crystal  space group  method  result
cubic K2CaAtO6  Fm-3m, no. 225  DFT (r2SCAN)  D(EF) with spin-orbit interaction 0.54 per eV per atom
monoclinic CuAs2F8  C2/m, no. 12  r2SCAN+rVV10  conduction-band density-of-states effective mass 24 m_0; conduction band effective density of states Nc at 300 K 3e+21 cm^-3; separation between the lowest conduction band and the next one of the same spin 2.99 eV; hole effective mass 9.0 m_0; hole density-of-states effective mass 11 m_0; effective density of states in the valence band at 300 K 9.2e+20 cm^-3
rhombohedral ZrAgZn17  R3m, no. 160  DFT (r2SCAN)  absorptive part of the interband relative permittivity at 0.5 eV 96; absorptive part of the interband relative permittivity at 0.75 eV 74; absorptive part of the interband relative permittivity at 1 eV 65; absorptive part of the interband relative permittivity at 1.25 eV 48; absorptive part of the interband relative permittivity at 1.5 eV 41; absorptive part of the interband relative permittivity at 2 eV 35
tetragonal AgNi2VS4  P-42m, no. 111  DFT (r2SCAN)  formation energy per atom -0.6 eV/atom
orthorhombic Sr2Rh5Bi4  Fmmm, no. 69  DFT (r2SCAN)  absorption cross section per particle volume (C_abs/V) for a small sphere immersed in water, 400 to 700 nm 19 μm²/μm³; absorption cross section per particle volume (C_abs/V) for a small sphere immersed in water, 700 to 1350 nm 6.6 μm²/μm³
monoclinic CuAgAl  P21/m, no. 11  DFT (r2SCAN)  electric field gradient Vzz at Al 0.90 ×10²¹ V/m²; (Vxx − Vyy)/Vzz at the Al site 0.03; absolute value of the nuclear quadrupole coupling constant of aluminum 3.19 MHz; Al NQR frequency ν_NQR (highest line) 0.957 MHz
hexagonal Ba2Zn2GeSi  P-6m2, no. 187  DFT (r2SCAN)  formation energy per atom -0.5 eV/atom
tetragonal TaMo3  P4/nmm, no. 129  DFT (r2SCAN)  reflectance (λ = 450 nm) 57 %; reflectance (λ = 550 nm) 58 %; reflectance (λ = 633 nm) 60 %; reflectance (λ = 650 nm) 61 %